Calculated properties

[r2SCAN meta-GGA] amorphous multicomponent oxide with In, Ga and Zn cations in a mole ratio of 1:1:2, O atom (bonded to 2 Ga and 1 Zn; 3.29 Å from the defect) at an O vacancy (charge 0; the missing O was bonded to 1 In, 1 Ga and 2 Zn; nearest metals Ga at 1.6 Å, In at 1.6 Å, Zn at 2.7 Å, Zn at 2.9 Å and Ga at 3.1 Å) (remark: not checked against measurements; a learned potential made the glass; with the core hole its sign may differ): initial-state O 1s core-level binding energy shift relative to the O average in the defect-free film = -0.15 eV, O 1s binding energy shift in the initial-state approximation, relative to the same atom without the defect = -0.21 eV
[r2SCAN meta-GGA] amorphous multicomponent oxide with In, Ga and Zn cations in a mole ratio of 1:2:1, O atom (bonded to 2 Ga and 1 Zn; 3.51 Å from the defect) at interstitial H (charge +1; as a hydroxyl; nearest metals Ga at 2.4 Å, Zn at 2.6 Å, Ga at 2.7 Å, Ga at 3.3 Å and In at 3.4 Å) (remark: not checked against measurements; a learned potential made the glass; without the cell's charged background, about 0.2 eV higher per unit of positive charge; with the core hole its sign may differ): initial-state O 1s core-level binding energy shift relative to the O average in the defect-free film = 0.20 eV, O 1s binding energy shift in the initial-state approximation, relative to the same atom without the defect = 0.04 eV
[r2SCAN meta-GGA] amorphous In-Zn-O with In:Zn = 1:3, O atom (bonded to 4 Zn; 3.05 Å from the defect) at an O vacancy (charge 0; the missing O was bonded to 1 In and 3 Zn; nearest metals Zn at 1.5 Å, Zn at 1.5 Å, In at 2.1 Å, Zn at 2.5 Å and Zn at 3.0 Å) (remark: not checked against measurements; a learned potential made the glass; it may ionize in a larger cell; with the core hole its sign may differ): initial-state O 1s core-level binding energy shift relative to the O average in the defect-free film = 0.46 eV, O 1s binding energy shift in the initial-state approximation, relative to the same atom without the defect = -0.04 eV
[r2SCAN meta-GGA] amorphous In-Zn-O with In:Zn = 1:5, O atom (bonded to 1 In and 4 Zn; to 4 Zn without the defect; 3.81 Å from the defect) at an O vacancy holding one H (charge -1; as H on metal; the missing O was bonded to 2 In and 2 Zn; nearest metals Zn at 1.8 Å, In at 2.3 Å, In at 2.4 Å, Zn at 2.7 Å and Zn at 3.6 Å) (remark: not checked against measurements; a learned potential made the glass; it may ionize in a larger cell; metals trap two of the electrons, and in HSE06 such forms are almost never as stable as charge +1; without the cell's charged background, about 0.2 eV higher per unit of positive charge; with the core hole its sign may differ): initial-state O 1s core-level binding energy shift relative to the O average in the defect-free film = 0.01 eV, O 1s binding energy shift in the initial-state approximation, relative to the same atom without the defect = 0.05 eV
[r2SCAN meta-GGA] amorphous multicomponent oxide with In, Ga and Zn cations in a mole ratio of 2:1:2, O atom (bonded to 2 Ga and 1 Zn; to 1 In, 2 Ga and 1 Zn without the defect; 2.90 Å from the defect) at an O vacancy holding two H (charge 0; as two H on metals; the missing O was bonded to 2 In and 1 Zn; nearest metals Zn at 2.0 Å, In at 2.1 Å, Zn at 2.9 Å, In at 3.1 Å and Zn at 3.4 Å) (remark: not checked against measurements; a learned potential made the glass; includes a lasting rearrangement of the glass; with the core hole its sign may differ): initial-state O 1s core-level binding energy shift relative to the O average in the defect-free film = 0.36 eV, O 1s binding energy shift in the initial-state approximation, relative to the same atom without the defect = -0.18 eV
[r2SCAN meta-GGA] amorphous Ga2O3, O atom (bonded to 3 Ga; 3.70 Å from the defect) at an O vacancy (charge +2; the missing O was bonded to 3 Ga; nearest metals Ga at 1.9 Å, Ga at 2.1 Å, Ga at 2.4 Å, Ga at 3.5 Å and Ga at 3.5 Å) (remark: not checked against measurements; a learned potential made the glass; without the cell's charged background, about 0.2 eV higher per unit of positive charge; with the core hole its sign may differ): initial-state O 1s core-level binding energy shift relative to the O average in the defect-free film = 0.12 eV, O 1s binding energy shift in the initial-state approximation, relative to the same atom without the defect = 0.11 eV
[r2SCAN meta-GGA] amorphous In-Zn-O with In:Zn = 1:1, O atom (neighbours Zn at 1.95 Å (which has 4 O), Zn at 2.00 Å (5 O), In at 2.20 Å (6 O), In at 2.35 Å (6 O)), defect-free, melt-quenched sample 6 (remark: not checked against measurements; a learned potential made the glass): initial-state O 1s core-level binding energy shift relative to the O average in the defect-free film = -0.21 eV
[r2SCAN meta-GGA] amorphous In-Ga-Zn oxide (In:Ga:Zn = 3:2:1), O atom (bonded to 1 In, 1 Ga and 1 Zn; 3.19 Å from the defect) at an O vacancy (charge +2; the missing O was bonded to 1 In, 1 Ga and 2 Zn; nearest metals In at 2.2 Å, Zn at 2.3 Å, Ga at 2.5 Å, Zn at 2.6 Å and In at 3.6 Å) (remark: not checked against measurements; a learned potential made the glass; includes a lasting rearrangement of the glass; without the cell's charged background, about 0.2 eV higher per unit of positive charge; with the core hole its sign may differ): initial-state O 1s core-level binding energy shift relative to the O average in the defect-free film = -0.19 eV, O 1s binding energy shift in the initial-state approximation, relative to the same atom without the defect = 0.01 eV